DFT results

Calculations on CoZrNi₂Si₄ (Pmm2) with OFR2 yield a density of states within about 0.2 eV of the Fermi energy of 0.500 states/eV per atom.
Calculations on NbCoCu₄ (F4̄3m) with PET-OMat-S (machine-learned potential) yield a speed of sound (longitudinal, polycrystalline) of 5.272 km s⁻¹, a transverse acoustic velocity v_T in polycrystalline form of 2.654 km s⁻¹ and a Θ_D (elastic) of 380.5 K.
With DFT (PBEsol), we obtain for Sr₃Ir (P6₃22) a heat of formation of -0.10 eV per atom.
Calculations on Mg₆MnAs₂ (P6̄2c) with DFT (r2SCAN) (remark: not the ground state) yield a V/N of 20.3 Å³/atom.
Calculations on K3AsP2 (C2/c) (-0.8% uniaxial strain along [100]) with DFT (PBEsol) yield a unit-cell edge length a of 9.568 Å, a lattice parameter b of 9.656 Å, a lattice parameter c of 9.012 Å, a ρ of 2.182 g cm⁻³, a ⟨d_NN⟩ of 2.741 Å and a shortest center-to-vertex distance in the K coordination polyhedron of 3.256 Å.
Calculations on Mn₂CoZnC (P4/mmm) with vdW-DF-cx yield a density of states within about 0.2 eV of the Fermi energy of 0.983 states/eV per atom, a near-E_F spin polarization of -27.43 % and a maximum local spin moment of 2.073 μ_B.
Calculations on Au₇In₂Ga₂ (C2/m) with DFT (r2SCAN) (remark: doubtful: it relaxed to a cell whose proportions differ from the given one's by over 8%) yield a V/N of 20.0 Å³/atom.
Calculations on Cd₂TaN₃ (C2/m) with AM05 (remark: doubtful: it includes the strain energy of another functional's geometry) yield a heat of formation of -0.08 eV per atom.
Calculations on Au₂CuZn (P4/mmm) with DFT (LDA) (remark: doubtful) yield a mean carrier speed at the Fermi energy of 11.52 10⁵ m/s.
Calculations on matlockite-type BaFCl (P4/nmm) with hybrid DFT (HSE06) yield a theoretical E_g^dir of 6.816 eV.
With r²SCAN+rVV10, we obtain for Tl2SnF2Cl4 (C2/m) (-1% biaxial strain in the (001) plane) a unit-cell edge length a of 8.923 Å, a lattice parameter b of 9.751 Å, a lattice parameter c of 6.651 Å, a ρ of 5.450 g cm⁻³, a ⟨d_NN⟩ of 2.397 Å and a shortest center-to-vertex distance in the Tl coordination polyhedron of 2.924 Å.
Calculations on Ag2CoSnS4 (I-4) with hybrid DFT (HSE06) yield a V/N of 23.1 Å³/atom.